DFT results

## bare diamond(100), with symmetric dimers (2×1), recoil ejection of C from the surface, outermost C pushed directly away from the surface along its normal, 3 C-C bonds holding it, 1.01 nm² cell at 0 K
r²SCAN molecular dynamics results
remark: not checked against measurements
est. post-escape outward K.E. of C (recoil energy 13.01 eV): 0.01 eV
est. post-escape outward K.E. of C (recoil energy 15.77 eV): 3.60 eV